{"formula": "Mn_6 on the (101) face of α-cristobalite SiO2, single silanol number 4.9 OH/nm²", "xc": "r2SCAN+rVV10", "remark": "this method missed its lab check; reactions weren't searched for, so a lower one may exist", "energy difference E(surface bonds broken) − E(lowest intact form) [eV]": -1.75}
{"formula": "a 4-atom Ag cluster on Si(111), with one H on each top Si atom", "xc": "r2SCAN+rVV10", "remark": "this method missed its lab check; reactions weren't searched for, so a lower one may exist", "energy difference E(surface bonds broken) − E(lowest intact form) [eV]": -0.70}
{"formula": "a 4-atom W cluster on bare wurtzite ZnO(10-10)", "xc": "r2SCAN+rVV10", "remark": "this method missed its lab check; reactions weren't searched for, so a lower one may exist", "energy difference E(surface bonds broken) − E(lowest intact form) [eV]": -1.86}
{"formula": "supported Ir_2 cluster on a single layer of MoSe2", "xc": "r2SCAN+rVV10", "remark": "this method missed its lab check; reactions weren't searched for, so a lower one may exist", "energy difference E(surface bonds broken) − E(lowest intact form) [eV]": -2.92}
{"formula": "a 4-atom W cluster on monolayer MoTe2", "xc": "r2SCAN+rVV10", "remark": "this method missed its lab check; reactions weren't searched for, so a lower one may exist", "energy difference E(surface bonds broken) − E(lowest intact form) [eV]": -4.50}
{"formula": "supported Mn_2 cluster on a single layer of WS2", "xc": "r2SCAN+rVV10", "remark": "this method missed its lab check; reactions weren't searched for, so a lower one may exist", "energy difference E(surface bonds broken) − E(lowest intact form) [eV]": -2.28}
{"formula": "Ti_2 on tetragonal W2N (β-Mo2N type), clean (001) surface", "xc": "GGA-PBEsol", "remark": "the surface is metastable, as it has a lower form; the same calculation in r2SCAN+rVV10 missed its lab check; reactions weren't searched for, so a lower one may exist", "energy difference E(surface bonds broken) − E(lowest intact form) [eV]": -1.22}
{"formula": "Cu(111)-supported W6 cluster", "xc": "r2SCAN+rVV10", "remark": "this method missed its lab check; reactions weren't searched for, so a lower one may exist", "energy difference E(surface bonds broken) − E(lowest intact form) [eV]": -0.24}
{"formula": "supported Ru_2 cluster on a single layer of MoS2", "xc": "r2SCAN+rVV10", "remark": "this method missed its lab check; reactions weren't searched for, so a lower one may exist", "energy difference E(surface bonds broken) − E(lowest intact form) [eV]": -1.13}
{"formula": "2-atom rhodium cluster on oxygen-covered Ru(0001) (1/4 monolayer, hcp hollows, 2×2)", "xc": "r2SCAN+rVV10", "remark": "the slab's magnetism may be an artefact; this method missed its lab check; reactions weren't searched for, so a lower one may exist", "energy difference E(surface bonds broken) − E(lowest intact form) [eV]": 0.26}
{"formula": "Co_6 on NH-terminated TiN(111), NH filling every site of the next N layer", "xc": "r2SCAN+rVV10", "remark": "an idealized termination; this method missed its lab check; reactions weren't searched for, so a lower one may exist", "energy difference E(surface bonds broken) − E(lowest intact form) [eV]": -1.88}
{"formula": "W_4 on hydroxylated α-Al2O3(0001) (15.3 bridging OH nm⁻²)", "xc": "r2SCAN+rVV10", "remark": "this method missed its lab check; reactions weren't searched for, so a lower one may exist", "energy difference E(surface bonds broken) − E(lowest intact form) [eV]": -2.17}
{"formula": "Ta_4/TiC(100) (clean surface)", "xc": "r2SCAN+rVV10", "remark": "this method missed its lab check; reactions weren't searched for, so a lower one may exist", "energy difference E(surface bonds broken) − E(lowest intact form) [eV]": 2.35}
{"formula": "2-atom Ru cluster on a θ-TaN(0001) slab whose next N plane is replaced entirely by NH", "xc": "GGA-PBEsol", "remark": "an idealized termination; the same calculation in r2SCAN+rVV10 missed its lab check; reactions weren't searched for, so a lower one may exist", "energy difference E(surface bonds broken) − E(lowest intact form) [eV]": -1.44}
{"formula": "Al_6 cluster on a 1T-PtSe2 monolayer", "xc": "r2SCAN+rVV10", "remark": "this method missed its lab check; reactions weren't searched for, so a lower one may exist", "energy difference E(surface bonds broken) − E(lowest intact form) [eV]": -3.73}